α-Al2O3 in R-3c, C–vacancy defect pair (C(Al)–Va(Al)), charge -3, C3 symmetry, local vibrational mode: the 2nd highest of 2 / DFT (r2SCAN) / highest single-atom kinetic energy fraction of the mode among 3 O neighbors at 1.39 Å from the defect C atom 0.26 / fraction of the mode's kinetic energy on an O atom 1.39 Å from the defect's C (2nd largest fraction among 3 such atoms) 0.26 / mode kinetic energy fraction on O at 1.39 Å from the defect C atom (3rd highest value among 3 such neighbors) 0.26 / fraction of the mode's kinetic energy localized on the defect's C atom 0.17
α-quartz SiO2 in P3221, C on Si's site next to a vacancy of Si, charge 0, C1 symmetry, local vibrational mode: the 3rd highest of 5, in a phonon gap / DFT (r2SCAN) (remark: may depend on the cell's size and k-points) / fraction of the mode's kinetic energy localized on the defect's O atom 0.05 / modal KE fraction (nearby Si, higher value of 2) 0.03 / normalised kinetic energy distribution (KED) weight of the Si atom contributing less to the mode out of 2 nearby 0.02 / polar angle θ of the displacement relative to c (defect C) 38 deg
diamond cubic Si in Fd-3m, Au–N defect pair (Au(Si)–N(Si)), charge -1, Cs symmetry, local vibrational mode: the highest of 2 / DFT (r2SCAN) / fraction of the mode's kinetic energy localized on the defect's N atom 0.78 / squared amplitude of the normalised mass-weighted eigenvector on a Si atom 1.84 Å from the defect N, larger of 2 such values 0.10 / kinetic energy fraction of the mode localized on the smaller contributor of the 2 Si neighbors at 1.84 Å from the defect N 0.08 / angle between ⟨110⟩ and the displacement of the defect N atom 6 deg
monoclinic HfO2 in P21/c, Nb on Hf's site next to interstitial N, charge +2, C1 symmetry, local vibrational mode: the only one / DFT (r2SCAN) / fraction of the mode's kinetic energy localized on the defect's N atom 0.52 / fractional contribution to the kinetic energy of the mode from one oxygen atom located 1.44 Å from the defect nitrogen 0.32 / fractional contribution to the kinetic energy of the mode from one oxygen atom located 1.49 Å from the defect nitrogen 0.12
4H-SiC, C–C defect pair (C(i)–C(i)), 4H polytype, charge 0, Cs symmetry, local vibrational mode: the highest of 7, shared by the defect's C and C / DFT (r2SCAN) / mode kinetic energy fraction on one of the two defect C atoms 0.62 / proportion of the vibrational mode's kinetic energy carried by the other atom of the defect's C pair 0.27 / proportion of the vibrational mode's kinetic energy localised on one carbon atom 1.42 Å from the defect's carbon 0.10 / angle of the mode eigenvector to the crystallographic c axis at one of the defect's two carbon atoms 36 deg
α-GaN, N–N defect pair (N(i)–N(i)), charge +2, Cs symmetry, local vibrational mode: the 2nd highest of 8 found about its light atoms, shared by the defect's N and N / DFT (r2SCAN) (remark: the defect has a further local mode, which wasn't calculated) / proportion of the vibrational mode's kinetic energy carried by the other atom of the defect's N pair 0.49 / mode kinetic energy fraction on one of the two defect N atoms 0.32 / squared amplitude of the normalized mass-weighted eigenvector on one N atom at a distance of 1.34 Å from the defect N 0.15 / squared amplitude of the normalized mass-weighted eigenvector on one N atom at a distance of 1.36 Å from the defect N 0.04 / angle between the c axis and the displacement of the other of the two N atoms in the defect 84 deg
bixbyite In2O3, Ga–H defect pair (Ga(In)–H(i)), charge +1, C1 symmetry, local vibrational mode: the 4th highest of 4, mostly of atoms other than the defect's H, in a phonon gap / DFT (r2SCAN) / fractional contribution to the kinetic energy of the mode from one oxygen atom located 0.98 Å from the defect hydrogen 0.35 / kinetic energy fraction of the mode localized on an O atom near the defect 0.20
monoclinic Ga2O3, Ca–H defect pair (Ca(Ga)–H(i)), charge 0, at a 6-fold site of Ga, C1 symmetry, local vibrational mode: the 2nd highest of 3, a bend or wag of H across its bond to O / DFT (r2SCAN) / fraction of the mode's kinetic energy localized on the defect's H atom 0.96 / fractional contribution to the kinetic energy of the mode from one oxygen atom located 1.00 Å from the defect hydrogen 0.03